crystal & space group & method & result \\
\hline
rhombohedral Ca3SbP & R3c & r²SCAN+rVV10 & mean Bader basin volume (Ca) 16.2 Å³; mean Bader basin volume (Sb) 64.4 Å³; mean Bader basin volume (P) 42.1 Å³ \\
tetragonal BaPrMn2O5 & P4/mmm & r²SCAN+U & mean Bader basin volume (Ba) 22.4 Å³; mean Bader basin volume (Pr) 16.2 Å³; mean Bader basin volume (Mn) 9.8 Å³; mean Bader basin volume (O) 13.1 Å³ \\